DFT results

Within DFT-HSE06, K₂Na(SCN)₃ (space group R3, rhombohedral) is found to have a computed minimum direct band gap of 5.58 eV. Within DFT-r2SCAN, GeC (germanium carbide) (space group R3̄m, rhombohedral) is found to have a computed minimum direct band gap of 2.00 eV. InBr₃ (indium(III) bromide) (space group R3̄c, rhombohedral) was studied in DFT-HSE06, where its computed minimum direct band gap equals 2.12 eV. Within DFT-HSE06, inverse spinel magnesium indium sulfide (space group Imma, orthorhombic) is found to have a computed minimum direct band gap of 2.00 eV, a mass per unit volume of 4.09 g/cm³ and an energy above the convex hull of competing phases of -22 meV/atom. Measurements on MgIn2S4 (spinel, Fd-3m) find a density of 4.132 g/cm³ (X-ray density).